tetragonal Cr3Ir4O14 (P42/mnm, tetragonal) was studied in a learned potential, quasi-harmonic to first order, on a structure that the potential relaxed and DFT didn't, where its MLIP-predicted CLTE at T = 300 K, averaged over the three axes equals 3.8 10⁻⁶/K, its linear thermal expansivity α averaged over 300–1000 K with a machine-learned force field equals 5.4 10⁻⁶/K, its average Grüneisen parameter at 300 K from a machine-learning potential equals 1.02, its MLIP-predicted isochoric thermal pressure coefficient at 300 K equals 2.91 MPa/K, its MLIP-predicted coefficient of thermal expansion α_a at 300 K equals 4.5 10⁻⁶/K and its linear thermal expansion coefficient along the b axis at 300 K from a machine-learned potential equals 4.5 10⁻⁶/K.
Within a learned potential, quasi-harmonic to first order, on a structure that the potential relaxed and DFT didn't, cubic Co2TiGa (Fm-3m, cubic) is found to have a MLIP-predicted CLTE at T = 300 K, averaged over the three axes of 9.3 10⁻⁶/K, a linear thermal expansivity α averaged over 300–1000 K with a machine-learned force field of 10.0 10⁻⁶/K, an average Grüneisen parameter at 300 K from a machine-learning potential of 1.62, a MLIP-predicted isochoric thermal pressure coefficient at 300 K of 4.98 MPa/K, a MLIP-predicted coefficient of thermal expansion α_a at 300 K of 9.3 10⁻⁶/K and a linear thermal expansion coefficient along the b axis at 300 K from a machine-learned potential of 9.3 10⁻⁶/K.
monoclinic Na3MoRh2As3 (P21/m, monoclinic) was studied in PET-OMAD, quasi-harmonic to first order (on a structure that the potential relaxed and DFT didn't), where its MLIP-predicted CLTE at T = 300 K, averaged over the three axes equals 17.6 10⁻⁶/K, its linear thermal expansivity α averaged over 300–1000 K with a machine-learned force field equals 18.2 10⁻⁶/K and its average Grüneisen parameter at 300 K from a machine-learning potential equals 1.15.